Computed values

1. non-crystalline InGaZnO<sub>4</sub>, Zn atom (neighbours O at 1.87, 1.99 and 2.07 Å; H at 1.72 Å; nearest metal Ga at 2.95 Å; 1.72 Å from the defect) at an O vacancy holding one H (charge 0; as H on metal; the missing O was bonded to 1 Ga and 2 Zn; nearest metals Ga at 1.7 Å, Zn at 2.1 Å, In at 2.6 Å, Zn at 3.0 Å and Zn at 3.4 Å): HSE06 on r2SCAN geometries (remark: not checked against measurements; a learned potential made the glass; the isotropic part lacks core polarization; this form is never the stable one in HSE06) isotropic part of the ⁶⁷Zn hyperfine interaction 16.0 MHz, principal value of A(⁶⁷Zn) with the smallest magnitude 15.0 MHz, ⁶⁷Zn hyperfine coupling A<sub>yy</sub> (intermediate-magnitude principal value) 15.1 MHz, largest-magnitude principal value of the ⁶⁷Zn hyperfine tensor 18.0 MHz